DFT results

r2SCAN meta-GGA predicts that Fe5Pd (space group Cmmm) has a volume of 12.5 Å³/atom.
HSE06 hybrid DFT gives BiAlTeO6 (space group P-31c) a calculated smallest valence-to-conduction band separation at the same k-point of 4.00 eV.